{"formula": "K2SrPaTe4", "sg": "P2/m", "xc": "r2SCAN+rVV10", "sizes of spin moments (with spin-orbit coupling, Pa) [μB]": 0.89, "net spin moment (with spin-orbit coupling) [μB per formula unit]": 0.93}
{"formula": "Cs₃PO₃F₂", "sg": "Fmm2", "xc": "r²SCAN", "computed band gap [eV]": 5.32}
{"formula": "CdZn₄Se₄S", "sg": "Imm2", "xc": "r²SCAN", "bulk over shear modulus": 2.38, "longitudinal sound speed [km/s]": 4.40, "transverse sound speed [km/s]": 2.28, "mean sound speed [km/s]": 2.56, "Debye temperature [K]": 267, "minimum lattice thermal conductivity [W/(m K)]": 0.61}
{"formula": "Na₄Ra₃P₄", "sg": "Immm", "xc": "r2SCAN+rVV10 shifted to the HSE06 gap", "refractive index at 589 nm (along a)": 3.02, "refractive index at 589 nm (along b)": 3.15, "refractive index at 589 nm (along c)": 2.97}
{"formula": "C28H36O2S4Si2", "sg": "P-1", "xc": "r2SCAN+rVV10", "electron mass (along a) [m_e]": 0.31, "electron mass (at 7° from the normal to the ac plane) [m_e]": 41}
{"formula": "ScTa₂Ir₉", "sg": "P4/mmm", "xc": "r²SCAN", "elastic constant (C11) [GPa]": 500, "elastic constant (C12) [GPa]": 227, "elastic constant (C13) [GPa]": 225, "elastic constant (C33) [GPa]": 490, "elastic constant (C44) [GPa]": 239, "elastic constant (C66) [GPa]": 247}
{"formula": "ScFe4Sb12", "sg": "Im-3", "case": "121Sb Mössbauer spectrum", "xc": "r²SCAN", "isomer shift against InSb (Sb) [mm/s]": -0.78, "quadrupole coupling (Sb) [mm/s]": 8.06, "field gradient Vzz (Sb) [×10²¹ V/m²]": -18.4, "field gradient's asymmetry (Sb)": 0.51}
{"formula": "C10H8BCl2N2", "sg": "P-1", "xc": "r2SCAN+rVV10", "field gradient Vzz (B) [×10²¹ V/m²]": 0.71, "field gradient's asymmetry (B)": 0.88, "quadrupole coupling size (B) [MHz]": 0.694, "highest NQR line (B) [MHz]": 0.390}